Calculated properties

With r2SCAN meta-GGA, we obtain for ZnPdF6 [R-3] a phonon cut-off frequency ν_max of 654 cm⁻¹, a highest LO phonon frequency at Γ of 646 cm⁻¹, an average phonon frequency ⟨ω⟩ of 301 cm⁻¹, a Debye temperature from the mean phonon frequency of 578 K, a largest gap in the vibrational density of states (VDOS) of 178 cm⁻¹ and an E_ZPE of 56.0 meV atom⁻¹.

With r2SCAN meta-GGA, we obtain for pyrite-type PtO₂ (remark: has imaginary modes; may be too low, without LO-TO splitting) a phonon cut-off frequency ν_max of 718 cm⁻¹.

With r2SCAN meta-GGA, we obtain for gamma-ZrH [P4₂/mmc, no. 131] a phonon cut-off frequency ν_max of 1330 cm⁻¹, an average phonon frequency ⟨ω⟩ of 690 cm⁻¹, a Debye temperature from the mean phonon frequency of 1323 K, a largest gap in the vibrational density of states (VDOS) of 884 cm⁻¹, an E_ZPE of 128.3 meV atom⁻¹ and a specific heat c_v at 298 K of 0.284 J/g·K.

Measurements on CdS (P63mc) find a Debye temperature of 219 K (wurtzite, 0 K). With r²SCAN+rVV10, we obtain for wurtzite CdS [P63mc] a phonon cut-off frequency ν_max of 302 cm⁻¹, an average phonon frequency ⟨ω⟩ of 175 cm⁻¹, a Debye temperature from the mean phonon frequency of 336 K, a largest gap in the vibrational density of states (VDOS) of 86 cm⁻¹, an E_ZPE of 32.6 meV atom⁻¹ and a specific heat c_v at 298 K of 0.320 J/g·K.

With r²SCAN+U, we obtain for TiV₂O₄ [Fd-3m, no. 227] a phonon cut-off frequency ν_max of 741 cm⁻¹, a highest LO phonon frequency at Γ of 730 cm⁻¹, an average phonon frequency ⟨ω⟩ of 370 cm⁻¹, a Debye temperature from the mean phonon frequency of 711 K, a largest gap in the vibrational density of states (VDOS) of 159 cm⁻¹ and an E_ZPE of 68.9 meV atom⁻¹.

With r2SCAN meta-GGA, we obtain for ordered inverse spinel MgIn₂O₄ [P4₁22, no. 91] a phonon cut-off frequency ν_max of 672 cm⁻¹, a highest LO phonon frequency at Γ of 669 cm⁻¹, an average phonon frequency ⟨ω⟩ of 346 cm⁻¹, a Debye temperature from the mean phonon frequency of 663 K, a largest gap in the vibrational density of states (VDOS) of 23 cm⁻¹ and an E_ZPE of 64.3 meV atom⁻¹.

With r2SCAN meta-GGA, we obtain for rhombohedral perovskite LaAlO₃ a phonon cut-off frequency ν_max of 767 cm⁻¹, an average phonon frequency ⟨ω⟩ of 374 cm⁻¹, a Debye temperature from the mean phonon frequency of 718 K, a largest gap in the vibrational density of states (VDOS) of 11 cm⁻¹, an E_ZPE of 69.6 meV atom⁻¹ and a specific heat c_v at 298 K of 0.436 J/g·K.

Calculations on ordered Cd₀.₈Zn₀.₂Te [R3m, no. 160] with r²SCAN+rVV10 yield a phonon cut-off frequency ν_max of 189 cm⁻¹, a highest LO phonon frequency at Γ of 189 cm⁻¹, an average phonon frequency ⟨ω⟩ of 105 cm⁻¹, a Debye temperature from the mean phonon frequency of 202 K, a largest gap in the vibrational density of states (VDOS) of 0 cm⁻¹ and an E_ZPE of 19.6 meV atom⁻¹.

With r2SCAN meta-GGA, we obtain for K₂Pt(NO₂)₄Br₂ [P2₁/c, no. 14] a phonon cut-off frequency ν_max of 1545 cm⁻¹, a highest LO phonon frequency at Γ of 1545 cm⁻¹, an average phonon frequency ⟨ω⟩ of 446 cm⁻¹, a Debye temperature from the mean phonon frequency of 855 K, a largest gap in the vibrational density of states (VDOS) of 478 cm⁻¹ and an E_ZPE of 82.9 meV atom⁻¹.

Calculations on AgInF4 [P21/c] with r2SCAN meta-GGA yield a phonon cut-off frequency ν_max of 555 cm⁻¹, a highest LO phonon frequency at Γ of 555 cm⁻¹, an average phonon frequency ⟨ω⟩ of 221 cm⁻¹, a Debye temperature from the mean phonon frequency of 424 K, a largest gap in the vibrational density of states (VDOS) of 34 cm⁻¹ and an E_ZPE of 41.1 meV atom⁻¹.

Calculations on K₂NaInP₂ [Ibam, no. 72] with r²SCAN+rVV10 yield a phonon cut-off frequency ν_max of 293 cm⁻¹, a highest LO phonon frequency at Γ of 293 cm⁻¹, an average phonon frequency ⟨ω⟩ of 155 cm⁻¹, a Debye temperature from the mean phonon frequency of 297 K, a largest gap in the vibrational density of states (VDOS) of 7 cm⁻¹ and an E_ZPE of 28.8 meV atom⁻¹.

Calculations on W₂MoTe₄Se₂ [P3m1, no. 156] with r²SCAN+rVV10 (remark: has imaginary modes; may be too low, without LO-TO splitting) yield a phonon cut-off frequency ν_max of 337 cm⁻¹.